Simulation summary

O vacancy with 2 N in place of 2 O beside it near the interface of amorphous SiO2 on amorphous InGaZnO4, d_int = 6.4 Å (in a-InGaZnO4, from interface #1) | hybrid DFT (HSE06) (remark: one site in one model; a metastable level; the glass itself may hold the carrier; a nearby site is lower; a lower state of another sort isn't counted; the defect moves or rebonds away from this site; includes a wider rearrangement of the stack; this method missed its lab check) | +2/+1 CTL referenced to the VBM of amorphous InGaZnO4: 1.85 eV